DFT results

O vacancy plus added NH near the interface between amorphous SiO2 and the amorphous InGaZnO4 beneath it, z = 1.2 Å into amorphous InGaZnO4, with z = 0 at interface 2 | r²SCAN (remark: one site in one model; includes a wider rearrangement of the stack; a lower structure may be missing; not checked against measurements) | passivation energy relative to N2 and H2 molecular reservoirs (negative = exothermic), EF at midgap of amorphous InGaZnO4: -0.29 eV | NH3 passivation energy with H2 as by-product, negative when exothermic, Fermi level mid-gap in amorphous InGaZnO4: 0.70 eV
O vacancy plus added NH near the interface between amorphous Al2O3 and the amorphous InGaZnO4 beneath it, z = 1.5 Å into amorphous InGaZnO4, with z = 0 at interface 1 | HISS (remark: one site in one model; a nearby site is lower; a lower state of another sort isn't counted; a lower structure may be missing; not checked against measurements) | passivation energy relative to N2 and H2 molecular reservoirs (negative = exothermic), EF at midgap of amorphous InGaZnO4: -0.33 eV | NH3 passivation energy with H2 as by-product, negative when exothermic, Fermi level mid-gap in amorphous InGaZnO4: 0.90 eV